Simulation summary

We ran rSCAN on Zn2SSe (P-6m2) (remark: doubtful: it includes the strain energy of another functional's geometry) and found that its formation energy is -0.56 eV/atom.
When LiBPbO4 (I-4) is calculated with WC (remark: doubtful: it includes the strain energy of another functional's geometry), the formation energy is -1.71 eV/atom.